{"formula": "sapphire (Al2O3)", "case": "nearest-neighbor Hf_Al–N_O pair, charge -1, spin 1/2, about C1 symmetry", "xc": "PBEsol on HSE06 geometries", "net spin on all the Al atoms [electrons]": 0.12, "net spin on all the Hf atoms [electrons]": 0.51, "net spin on all the N atoms [electrons]": 0.00, "net spin on all the O atoms [electrons]": 0.38}
{"formula": "wurtzite AlN", "case": "nearest-neighbor O_N–Zr_Al pair, charge 0, spin 1, about Cs symmetry", "xc": "DD-PBE0 on HSE06 geometries", "remark": "the ground state is unsure", "net spin on all the Al atoms [electrons]": 0.44, "net spin on all the N atoms [electrons]": 0.38, "net spin on all the O atoms [electrons]": 0.12, "net spin on all the Zr atoms [electrons]": 1.05}